SrLaAgSTe2 (Cmcm), (010) surface, 21.6 Å film; PET-MAD-S 1.6+D3(BJ) (machine-learned potential); specific surface energy 0.74 J/m²
WSnS4 (Cm), Ta substituting for W, 1 in 6; HSE; DOS within ~0.4 eV of E$_F$ 0.207 states/eV per atom